First-principles data

We ran r²SCAN, for the best-conducting or the mean polarisation on hexagonal TiHf$_{3}$ (space group P6$_{3}$/mmc, no. 194) (wavelength: 633, thickness: 10) (remark: above a zero of ε1 at 0.55 eV that is too damped to count) and found that its ħω_p of the lowest plasmon (most conductive polarisation or polarisation average) is 16.56 eV.
We ran AMSET without the carriers' screening of phonons (r²SCAN's bands fitted to HSE06's, with spin-orbit coupling) on cubic PtYSb (space group F$\bar{4}$3m, no. 216) (temperature: 300, bands: hse06, carriers: holes, doping: 19) and found that its S (AMSET, p = 10¹⁹ cm⁻³, T = 300 K) is 188 μV K⁻¹, its AMSET-calculated p-type power factor maximized over carrier concentration at 300 K is 34.8 μW/(cm K²), its p-type PF_max (AMSET, best axis, 300 K) is 34.8 μW/(cm K²), its ratio of the maximum p-type power factor along the best axis to the worst-axis power factor at the same carrier concentration (AMSET, 300 K) is 1.0 and its p-type zT_max at 300 K for an assumed κ$_{lat}$ is 0.72.
When CsNdO2 (space group P63/mmc) is calculated with HSE06 (remark: 4f levels left out), the computed min. direct gap is 4.32 eV.
When CaBi2O4 (space group C2/c) is calculated with r2SCAN, the net magnetic moment μ is 0.00 μ_B/atom.
When ullmannite-type IrSbSe (gap: HSE06, wavelength: 365, period: 100, width: 30, height: 150) is calculated with r²SCAN with the gap of HSE06, with independent particles, the thin-film refractive index (n) at λ = 365 nm is 4.50 and the film extinction coefficient at 365 nm is 2.38.
We ran HSE06 on tetragonal PaBO$_{4}$ (space group I4$_{1}$/amd, no. 141) (temperature: 300) and found that its lattice thermal conductivity (LTC) along the highest-LTC direction, HSE06-BTE, 300 K is 14.48 W/mK, its isotopically pure mean κ$_{L}$ at 300 K (HSE06, BTE) is 11.65 W/mK, its fractional four-phonon scattering rate Γ$_{4}$/Γ$_{tot}$ of heat-carrying phonons at 300 K from the HSE06 Boltzmann transport equation (BTE) is 5.0 %, its phonon mean-free-path at a normalised accumulated thermal conductivity of 0.5 at 300 K (Peierls–Boltzmann equation, HSE06) is 32.3 nm, its lattice thermal conductivity κ$_{a}$ at 300 K (Boltzmann transport, HSE06 hybrid functional) is 10.17 W/mK and its lattice thermal conductivity along the b axis at 300 K from the Boltzmann transport equation with HSE06 is 10.17 W/mK.
When orthorhombic BeGeN$_{2}$ (space group Pna2$_{1}$, no. 33) is calculated with r²SCAN+rVV10, the modulus of elasticity in shear is 158 GPa and the elastic modulus is 379 GPa.
When fergusonite NbYO$_{4}$ (space group C2/c, no. 15) is calculated with HSE06, the formation energy from the elements is -3.30 eV atom⁻¹.
We ran r2SCAN on TiWNi6 (space group P-6m2) and found that its B$_{0}$ is 242 GPa.
When orthorhombic Cu$_{3}$Na$_{3}$SeS$_{2}$ (space group Cmcm, no. 63) is calculated with HSE06, the computed band-gap energy is 1.48 eV.
When orthorhombic Pt$_{2}$PdMnO$_{6}$ (space group Cmmm, no. 65) (temperature: 300, mass of: Pt, mass: 106.0) is calculated with Boltzmann equation in r²SCAN+U, with Pt's mass set to 106, the mean phonon Γ/ω at 300 K (r2SCAN+U BTE, atomic mass of one species altered) is 0.95 %, the off-diagonal fraction of the phonon thermal conductivity at 300 K in an r2SCAN+U BTE calculation with the mass of one atomic species changed is 0.81 %, the ratio of four-phonon to total scattering for heat-transporting modes at T = 300 K in an r2SCAN+U BTE calculation with the mass of one atomic species altered is 8.1 % and the mean free path Λ$_{50}$ at which the normalised cumulative κ$_{lat}$ reaches 0.5 (r²SCAN+U BTE, one element's mass modified, T = 300 K) is 111.4 nm.
We ran Boltzmann equation in r²SCAN on rhombohedral Ga$_{3}$In$_{2}$O$_{6}$N (space group R3m, no. 160) (temperature: 300) and found that its directionally averaged lattice contribution to the thermal conductivity at 300 K (DFT, r2SCAN) is 20.8 W/mK, its smallest eigenvalue of the κ$_{L}$ tensor at 300 K (r2SCAN-BTE) is 14.58 W/mK, its lattice thermal conductivity anisotropy ratio κ$_{max}$/κ$_{min}$ at 300 K (BTE, r2SCAN) is 1.64, its mean relative spectral width of the phonon modes at 300 K from Boltzmann transport theory at the r²SCAN level is 1.35 % and its relative coherence contribution to the lattice thermal conductivity at 300 K (BTE, r2SCAN) is 1.40 %.